First-principles data

the reaction NH3* → NH2* + H* on Mo(110) precovered with 10.7 O per nm² (1.12 nm² cell) was studied in RPBE//rev-vdW-DF2 (remark: the layer has a lower arrangement that the search missed; the barrier may be too high, as the path starts above the reactants' lowest state; any barrier to entering the layer is left out), where its transition-state energy referenced to the vapour-phase reactant equals 0.56 eV. Within RPBE//rev-vdW-DF2, the reaction Ru(dmbd)(CO)3* → Ru(CH3C(CH)C(CH2)CH3)(CO)3* + H* on Ru(0001) precovered with 7.5 NH per nm² (1.59 nm² cell, dmbd: 2,3-dimethylbutadiene) is found to have a transition-state energy referenced to the vapour-phase reactant of 1.49 eV. Al(CH₃)₂Cl* → Al(CH₃)₂* + Cl* on Al-terminated θ-CuAl₂(001) with 21.9 Cu/nm² preadsorbed (1.46 nm² cell) was studied in RPBE//rev-vdW-DF2 (remark: the layer has a lower arrangement that the search missed; the barrier may be too high, as the path starts above the reactants' lowest state; the surface itself rearranges; counts from the reactant's rearranged layer; the top may be too high, as its layer is in a higher form than the reactant's; the layer is metastable), where its transition-state energy referenced to the vapour-phase reactant equals 0.59 eV and its TS energy shift, covered minus clean surface, gas-referenced equals 0.79 eV. the reaction Rh(C2H4)2(Cp)* → Rh(C2H4)2* + (Cp)* on Rh(111) precovered with 12.7 H per nm² (1.57 nm² cell) was studied in rev-vdW-DF2 (remark: this method missed its lab check on clean surfaces' barriers; any barrier to entering the layer is left out; DFT didn't follow the whole path; the saddle is mainly another motion than the bond's breaking), where its transition-state energy referenced to the vapour-phase reactant equals -0.59 eV. Within rev-vdW-DF2, the reaction SiCl2I2* → SiClI2* + Cl* on Si/Ti-terminated C54-TiSi2(131) (axes a < b < c) (remark: this method missed its lab check; it probably has a faster way to split) is found to have a transition-state energy referenced to the vapour-phase reactant of -2.66 eV. Within RPBE//rev-vdW-DF2, the reaction Ir(EtCp)(cod)* → Ir(EtCp)* + cod* on Ir(111) precovered with 7.4 O per nm² (1.61 nm² cell, cod: 1,5-cyclooctadiene) (remark: DFT didn't follow the whole path) is found to have a transition-state energy referenced to the vapour-phase reactant of 2.30 eV.